bare β-Si3N4(10-10), surface Si atom (bonded to 3 N, and to C of the adsorbate; 0.5 Å above the adsorbate-free surface's top heavy atom; one of 2 alike) beside reacted GaMe3 (split into CH3Ga (on N) and 2 × CH3 (on Si)), coverage 0.76 per nm²
functional: PBEsol ΔSCF on r2SCAN+rVV10 geometries
remark: its lab check passed, but had no case like this; other products may be lower
core-level Si 2p3/2 binding energy (from the vacuum level of the adsorbate-free surface, calibrated to one measured line): 107.39 eV
core-level Si 2p3/2 binding-energy shift (relative to the substrate's own line): 0.12 eV

zinc-blende ZnS(110) surface with one H2S for every top-layer Zn, a third of them dissociated into SH and H, Si atom (in C5H16NSi, which has no bond to the surface; bonded to 3 C and N) of reacted SiMe3(NMe2) (turned into C5H16NSi (with H from the slab, with no bond to the surface)), surface coverage 0.82 nm⁻²
functional: HSE06 ΔSCF on r2SCAN+rVV10 geometries
remark: its lab check passed, but had no case like this; the surface is metastable, as it has a lower form; other products may be lower
core-level Si 2p3/2 binding energy (from the vacuum level of the adsorbate-free surface, calibrated to one measured line): 107.23 eV

H/Si(100)-(2×1) (1 ML, one H per dimer atom), surface Si atom (bonded to H and 3 Si, and to Cu of the adsorbate; level with the adsorbate-free surface's top heavy atom) beside the adsorbed product of the step Si-H* + Cu(hfac)2 → Si-Cu(hfac)* + Hhfac, surface coverage 0.85 nm⁻²
functional: PBEsol ΔSCF on r2SCAN+rVV10 geometries
remark: its lab check passed, but had no case like this; the product may have lower forms
core-level Si 2p3/2 binding energy (from the vacuum level of the adsorbate-free surface, calibrated to one measured line): 104.28 eV
core-level Si 2p3/2 binding-energy shift (relative to the substrate's own line): 0.29 eV

clean (-111)-oriented monoclinic HfO2 surface, Si atom (in C4H12NSi; bonded to 2 H and N, and to O of the surface) of the adsorbed product of the step SiH2(NEt2)2 → SiH2(NEt2)* + NEt2*, surface coverage 0.76 nm⁻²
functional: HSE06 ΔSCF on r2SCAN+rVV10 geometries
remark: its lab check passed, but had no case like this; the product may have lower forms
core-level Si 2p3/2 binding energy (from the vacuum level of the adsorbate-free surface, calibrated to one measured line): 106.91 eV

bare 4H-SiC(11-20), Si atom (in C2H6ClSi; bonded to 2 C and Cl, and to C of the surface) of reacted SiMe3Cl (split into C2H6ClSi (on C and Si) and CH3 (on Si)), surface coverage 0.93 nm⁻²
functional: PBEsol ΔSCF on r2SCAN+rVV10 geometries
remark: its lab check passed, but had no case like this; other products may be lower
core-level Si 2p3/2 binding energy (from the vacuum level of the adsorbate-free surface, calibrated to one measured line): 106.98 eV
core-level Si 2p3/2 binding-energy shift (relative to the substrate's own line): 1.42 eV

adsorbate-free Co (0001) facet, Si atom (in ClHSi; bonded to H and Cl, and to 3 Co of the surface) of reacted SiH3Cl (split into ClH2Si (on Co) and H (on Co)), surface coverage 1.19 nm⁻²
functional: r2SCAN ΔSCF on r2SCAN+rVV10 geometries
remark: its lab check passed, but had no case like this; other products may be lower
core-level Si 2p3/2 binding energy (from the Fermi level, calibrated to one measured line): 100.33 eV

bare Al(111), Si atom (in Cl5Si2; bonded to 2 Cl and Si, and to Al of the surface) of reacted Si2Cl6 (split into Cl5Si2 (on Al) and Cl (on Al)), coverage 0.91 per nm²
functional: r2SCAN ΔSCF on r2SCAN+rVV10 geometries
remark: its lab check passed, but had no case like this; other products may be lower
core-level Si 2p3/2 binding energy (from the Fermi level, calibrated to one measured line): 101.05 eV

bare Ge(100), with buckled dimers (p(2×2)), Si atom (in I2Si; bonded to 2 I, and to Ge of the surface) of reacted SiI4 (split into I2Si (on Ge) and 2 × I (on Ge)), coverage 0.78 per nm²
functional: PBEsol ΔSCF on r2SCAN+rVV10 geometries
remark: its lab check passed, but had no case like this; other products may be lower
core-level Si 2p3/2 binding energy (from the vacuum level of the adsorbate-free surface, calibrated to one measured line): 105.33 eV

Si0.5Ge0.5(100) with Si–OH and Ge–H on every dimer, alternating sides along the dimer row, surface Si atom (bonded to O, Si and Ge, and to O of the adsorbate; 1.4 Å below the adsorbate-free surface's top heavy atom) beside reacted RuO4 (split into O2Ru (on Ge and Si), O (on Si) and O (on Ge and Si)), surface coverage 0.82 nm⁻²
functional: HSE06 ΔSCF on r2SCAN+rVV10 geometries
remark: its lab check passed, but had no case like this; one random arrangement of the alloy; other products may be lower
core-level Si 2p3/2 binding energy (from the vacuum level of the adsorbate-free surface, calibrated to one measured line): 104.97 eV
core-level Si 2p3/2 binding-energy shift (relative to the substrate's own line): 1.23 eV

bare TiO2 rutile (110) surface, Si atom (in SiH3; bonded to 3 H, and to O of the surface) of the adsorbed product of the step SiH3(NiPr2) → SiH3* + NiPr2*, surface coverage 0.87 nm⁻²
functional: PBEsol ΔSCF on r2SCAN+rVV10 geometries
remark: its lab check passed, but had no case like this; the product may have lower forms
core-level Si 2p3/2 binding energy (from the vacuum level of the adsorbate-free surface, calibrated to one measured line): 106.94 eV

Mo(110) with half a monolayer of O adsorbed at three-fold hollows in a (2×1) pattern, Si atom (in C8H21N2Si; bonded to H and 2 N, and to O of the surface) of reacted SiH2(NHtBu)2 (split into C8H21N2Si (on O) and H (on Mo)), surface coverage 0.55 nm⁻²
functional: PBEsol ΔSCF on r2SCAN+rVV10 geometries
remark: its lab check passed, but had no case like this; other products may be lower
core-level Si 2p3/2 binding energy (from the Fermi level, calibrated to one measured line): 101.64 eV

bare NiSi(010), in the setting Pnma, whose b is the shortest axis, Si atom (bonded to 2 H and 2 N, and to 2 Ni of the surface) of intact adsorbed SiH2(NHtBu)2, coverage 0.44 per nm²
functional: RPBE ΔSCF on r2SCAN+rVV10 geometries
remark: its lab check passed, but had no case like this; the thin slab distorts; the surface is metastable, as it has a lower form
core-level Si 2p3/2 binding energy (from the Fermi level, calibrated to one measured line): 101.18 eV
core-level Si 2p3/2 binding-energy shift (relative to the substrate's own line): 1.50 eV

adsorbate-free Pt (111) facet, Si atom (in Cl3Si; bonded to 3 Cl, and to Pt of the surface) of reacted SiHCl3 (split into Cl3Si (on Pt) and H (on Pt)), surface coverage 0.94 nm⁻²
functional: PBEsol ΔSCF on r2SCAN+rVV10 geometries
remark: its lab check passed, but had no case like this; other products may be lower
core-level Si 2p3/2 binding energy (from the Fermi level, calibrated to one measured line): 101.35 eV

α-cristobalite SiO2(101) with 4.9 Si-H groups per nm², surface Si atom (bonded to 3 O, and to O of the adsorbate; 0.1 Å below the adsorbate-free surface's top heavy atom) beside reacted O2 (turned into HO2 (with H from the slab, on Si)), surface coverage 0.61 nm⁻²
functional: HSE06 ΔSCF on r2SCAN+rVV10 geometries
remark: its lab check passed, but had no case like this; other products may be lower
core-level Si 2p3/2 binding energy (from the vacuum level of the adsorbate-free surface, calibrated to one measured line): 108.38 eV
core-level Si 2p3/2 binding-energy shift (relative to the substrate's own line): 0.03 eV

bare GaN(10-10) surface, Si atom (bonded to 4 F, and to N of the surface) of intact adsorbed SiF4, surface coverage 1.01 nm⁻²
functional: HSE06 ΔSCF on r2SCAN+rVV10 geometries
remark: its lab check passed, but had no case like this; partly dissociated, with a bond stretched by over 18%
core-level Si 2p3/2 binding energy (from the vacuum level of the adsorbate-free surface, calibrated to one measured line): 108.67 eV

bare bixbyite In2O3(111), Si atom (in F3Si; bonded to 3 F, and to O of the surface) of reacted SiF4 (split into F3Si (on O) and F (on In)), coverage 0.56 per nm²
functional: PBEsol ΔSCF on r2SCAN+rVV10 geometries
remark: its lab check passed, but had no case like this; other products may be lower
core-level Si 2p3/2 binding energy (from the vacuum level of the adsorbate-free surface, calibrated to one measured line): 108.68 eV

hydroxylated (-111) surface of monoclinic ZrO2 with 4.5 bridging OH groups per nm², Si atom (bonded to 3 O and C, and to O of the surface) of intact adsorbed Si(nPr)(OMe)3, surface coverage 0.75 nm⁻²
functional: PBEsol ΔSCF on r2SCAN+rVV10 geometries
remark: its lab check passed, but had no case like this; a bond of the surface opens
core-level Si 2p3/2 binding energy (from the vacuum level of the adsorbate-free surface, calibrated to one measured line): 107.07 eV

hydroxylated wurtzite ZnO(0001), with 5.6 bridging OH per nm², Si atom (bonded to 2 N and 2 C, and to O of the surface) of intact adsorbed SiMe2(NMe2)2, coverage 0.92 per nm²
functional: r2SCAN ΔSCF on r2SCAN+rVV10 geometries
remark: its lab check passed, but had no case like this; the slab has an unscreened polarization field; the slab's own field lowers the top's lines by roughly 0.2 eV against the substrate's; a bond of the surface opens
core-level Si 2p3/2 binding energy (from the vacuum level of the adsorbate-free surface, calibrated to one measured line): 104.57 eV

adsorbate-free Ta (110) facet, Si atom (in SiH3; bonded to 3 H, and to 3 Ta of the surface) of the adsorbed product of the step SiH4 → SiH3* + H*, surface coverage 0.81 nm⁻²
functional: RPBE ΔSCF on r2SCAN+rVV10 geometries
remark: its lab check passed, but had no case like this; the product may have lower forms
core-level Si 2p3/2 binding energy (from the Fermi level, calibrated to one measured line): 99.50 eV

clean C54-TiSi2(001), surface Si atom (bonded to 2 Si and 4 Ti, and to Si of the adsorbate; 0.1 Å above the adsorbate-free surface's top heavy atom; one of 2 alike) beside intact adsorbed SiF2, surface coverage 0.64 nm⁻²
functional: RPBE ΔSCF on r2SCAN+rVV10 geometries
remark: its lab check passed, but had no case like this; the thin slab distorts; the surface is metastable, as it has a lower form; a bond of the surface opens
core-level Si 2p3/2 binding energy (from the Fermi level, calibrated to one measured line): 99.13 eV
core-level Si 2p3/2 binding-energy shift (relative to the substrate's own line): 0.06 eV

AlN(10-10), with one F on each top Al and one H on each top N, Si atom (in ClH2Si; bonded to 2 H and Cl, and to F of the surface) of reacted SiH2Cl2 (split into ClFH2Si (with F from the slab, with no bond to the surface) and Cl (on Al)), surface coverage 1.08 nm⁻²
functional: r2SCAN ΔSCF on r2SCAN+rVV10 geometries
remark: its lab check passed, but had no case like this; other products may be lower
core-level Si 2p3/2 binding energy (from the vacuum level of the adsorbate-free surface, calibrated to one measured line): 109.03 eV

bare cubic TaN(100), distorted, Si atom (bonded to 2 H and 2 I, and to N of the surface) of intact adsorbed SiH2I2, coverage 0.65 per nm²
functional: PBEsol ΔSCF on r2SCAN+rVV10 geometries
remark: its lab check passed, but had no case like this; the thin slab distorts; the surface is metastable, as it has a lower form; the slab is probably too thin, so it may be 0.4 eV off; at best metastable, as a reacted form is lower
core-level Si 2p3/2 binding energy (from the Fermi level, calibrated to one measured line): 101.67 eV

CoSi2(111) without adsorbates, its outer trilayer consisting of one Co plane between two Si planes, surface Si atom (bonded to 3 Co and 2 Si, and to Cl and W of the adsorbate; 0.1 Å below the adsorbate-free surface's top heavy atom) beside intact adsorbed WOCl4, surface coverage 0.91 nm⁻²
functional: RPBE ΔSCF on r2SCAN+rVV10 geometries
remark: its lab check passed, but had no case like this; partly dissociated, with a bond stretched by over 18%; at best metastable, as a reacted form is lower
core-level Si 2p3/2 binding energy (from the Fermi level, calibrated to one measured line): 99.33 eV
core-level Si 2p3/2 binding-energy shift (relative to the substrate's own line): -0.17 eV

amorphous Ta2O5 with 4.7 OH per nm², Si atom (in C3H9Si; bonded to 3 C, and to O of the surface) of reacted SiMe3Cl (split into C3H9Si (on O) and Cl (with no bond to the surface)), coverage 0.79 per nm²
functional: HSE06 ΔSCF on r2SCAN+rVV10 geometries
remark: its lab check passed, but had no case like this; one small patch, and a learned potential made the glass; the surface is metastable, as it has a lower form; other products may be lower
core-level Si 2p3/2 binding energy (from the vacuum level of the adsorbate-free surface, calibrated to one measured line): 105.03 eV